Calculated properties

HSE06 run on Au2 Cu2 Sn1 (P4/mbm) finished: near-Fermi-level density of states (DOS, window half-width ≈ 0.4 eV) = 0.226 states/eV per atom